Simulation summary

Neutral antisite La on the Mg sublattice (La_Mg) (site 2 of 2) in LaMg₂ (P6₃/mmc, hexagonal) (36-atom cell, La-rich) was studied in MACE-MPA-0 (machine-learned potential), where its energy of formation equals 0.35 eV.